Simulation summary

| Compound | Space group | System | Functional | Remark | Magnetic moment [μB/atom] |
|---|---|---|---|---|---|
| La₂ScFeO₆(112̄0) slab | P6̄m2, #187 | t_film = 5.7 Å | GGA-PBE | not the ground state | 0.37 |
| HfTiZrNbO₈ | P2, #3 | - | GGA-PBE | - | 0.06 |
| PtNi₂ | - | (110)-oriented film, film thickness ~8 Å, {100}-oriented with respect to the parent cubic axes, Pd in place of the outermost Pt | LDA | - | 0.53 |
| Cu2Sb-type manganese aluminum germanide(100) slab | P4/nmm, #129 | t_film = 7.8 Å | GGA-PBE | - | 0.86 |